compound & symmetry & case & method & result & experiment \\
\hline
B2 AlPd & Pm-3m & -1.6% uniaxial strain parallel to [110] & GGA-PBE & minimum optical phonon frequency ω_min at the Γ point (imaginary modes negative) 217.6 cm-1 & - \\
anatase-type ZrO2 & I41/amd & - & GGA-PBEsol & minimum optical phonon frequency ω_min at the Γ point (imaginary modes negative) 128.2 cm-1; mean high-frequency relative permittivity 4.476; mean long-wavelength refractive index 2.116; n_e − n_o -0.048 & ZrO2 (baddeleyite, P21/c): size of the birefringence = 0.07 (single crystal, at 589 nm); ZrO2 (phase not stated): electronic permittivity = 4.8 (from refractive index squared), refractive index = 2.2 (mean index) \\